First-principles data

ωB97M-V/SMD//B3LYP-D4 gives the transition state in the aqueous cleavage of the Ge-Si bond of GeHF2-SiH3 (a cluster model of SiGe) by HF (3 further explicit waters, etchant at 1 mol/L, direct path with no adduct; at this point: Ge-F forms, Ge-Si breaks and 3 H transfers) a Ge-Si Wiberg bond order (bond to the leaving group) of 0.42, a central Ge atomic charge (IAO) of 1.37 e, an IAO charge on the leaving Si of 0.55 e and a Wiberg bond order (WBO) of the forming germanium–fluorine bond of 0.46.
ωB97M-V/SMD//B3LYP-D4 gives the first transition state in the aqueous cleavage of the Ge-Si bond of Ge(SiH3)(OH)2-SiH3 (a cluster model of SiGe) by F⁻ (no further explicit waters, etchant at 1 mol/L, associative path; at this point: Ge-F forms) a Ge-Si Wiberg bond order (bond to the leaving group) of 0.93, a central Ge atomic charge (IAO) of 0.88 e, an IAO charge on the leaving Si of 0.40 e and a Wiberg bond order (WBO) of the forming germanium–fluorine bond of 0.05.